When F on O's site next to a vacancy of La in rhombohedral LaAlO3 (space group R-3c) (in its lowest form at each charge) is calculated with HSE06 hybrid DFT (remark: rough, as the host's stress is far from linear; not checked against measurements), the relaxation volume (charge 0) is 0.1 Å³.
We ran rev-vdW-DF2//r²SCAN+rVV10 on the removal of one surface atom as AsF3(g) on initially clean GaAs(110) after adsorption of 5.9 F atoms per nm² (1.35 nm² cell) (remark: not checked against measurements; a rebuilt layer, which a real surface needn't reach; an upper bound) and found that its removal energy (at the easiest site found, with any ligands taken from the surface) is 3.62 eV.